Calculated properties

We ran r2SCAN on Cd substituting for Mg in Ba2MgAu3Zn4 (P-4m2) (1 in 4) and found that its energy of substitution is -0.15 eV.